ZrRu2/AlGaN2(10-10) / r²SCAN with HSE06 band edges (remark: this method failed its lab check) / n-type barrier height 1.92 eV / p-type barrier height 2.26 eV
cubic PrB6(111) grown on cubic MgAl2O4(111) / r²SCAN+rVV10 (remark: this method failed a lab check: work of separation) / ideal work of separation 2.37 J m-2
In0.125Al0.875P/GaP, pseudomorphic on Al0.4375Ga0.5625P(001) / HSE06 + spin-orbit coupling / electron barrier from In0.125Al0.875P into GaP 0.506 eV / hole barrier from In0.125Al0.875P into GaP -0.433 eV / calculated band gap E_g of In0.125Al0.875P 2.114 eV / calculated band gap E_g of GaP 2.187 eV
CdSe0.6875Te0.3125/CdSe0.5Te0.5, pseudomorphic on CdSe0.6875Te0.3125(001) / HSE06 + spin-orbit coupling / electron barrier from CdSe0.6875Te0.3125 into CdSe0.5Te0.5 0.149 eV / hole barrier from CdSe0.6875Te0.3125 into CdSe0.5Te0.5 -0.127 eV / calculated band gap E_g of CdSe0.6875Te0.3125 1.145 eV / calculated band gap E_g of CdSe0.5Te0.5 1.166 eV
interface between Zn(0001) and cubic perovskite-type KMgF3(110) / r²SCAN+rVV10 (remark: this method failed a lab check: a work of adhesion's change between two substrates) / ideal work of separation 0.39 J m-2 / W_adh (upper limit 2 × metal surface energy) 0.39 J m-2 / equilibrium wetting angle θ_eq 109 degrees
PtSn2/c-BN(110) / DFT (r2SCAN) / interfacial energy 3.45 J m-2
hexagonal Co(0001) grown on tetragonal CdZnTe2(100) [zincblende (110)] / r²SCAN+rVV10 / shortest interatomic distance across the interface 2.44 Å / interface dipole barrier 0.80 eV
a-In0.8La0.2O1.5/4H-SiC heterojunction / dielectric-dependent PBE0 (remark: a learned potential made the glass) / calculated E_g of the dielectric 3.179 eV
tetragonal Hf3Si2(111) grown on hexagonal GaN(10-10) / r²SCAN+rVV10 (remark: this method failed a lab check: work of separation) / ideal work of separation 3.00 J m-2
eulytite-type Bi4Ge3O12(100)/orthorhombic GeAsSe(001) heterojunction / r²SCAN+rVV10 with HSE06 band edges / hole barrier from Bi4Ge3O12 into GeAsSe -1.58 eV
P6/mmm TaB2(10-11) on Ia-3 In2O3(110) / r²SCAN+rVV10 (remark: this method failed a lab check: work of separation) / ideal work of separation 1.76 J m-2
a-Ga2Zn2O5/4H-SiC heterojunction / DFT (r2SCAN) (remark: a learned potential made the glass) / gate dielectric density 5.044 g/cc / electronic dielectric constant of the gate insulator 3.634
C_Ge or C_Si at the Ge/Si(001) interface, 1.69 x 10^14 cm^-2 / hybrid DFT (HSE06) / ΔE_seg (bulk Si → interface) -0.04 eV / ΔE_seg (bulk Ge → interface) -0.39 eV / impurity energy in bulk germanium relative to bulk silicon 0.35 eV / shift in the band lineup of Ge with respect to Si -0.01 eV
amorphous La0.7Si0.3O1.65 on monolayer MoSe2 / dielectric-dependent PBE0 (remark: a learned potential made the glass; this method failed its lab check) / calculated E_g of the dielectric 6.030 eV
B_Ge at the NiGe(001)/Ge(001) interface, 1.03 x 10^14 cm^-2 / hybrid DFT (HSE06) (remark: another sort of site lies lower; the contact is strongly strained; an idealized interface; the same calculation in r2SCAN failed its lab check) / ΔE_seg (bulk Ge → interface) -0.46 eV / interfacial segregation energy relative to bulk NiGe -0.96 eV / impurity energy in bulk NiGe relative to bulk germanium 0.50 eV
Er3Si5/Si(001), with Sn segregation / DFT (r2SCAN) / interfacial energy 0.96 J m-2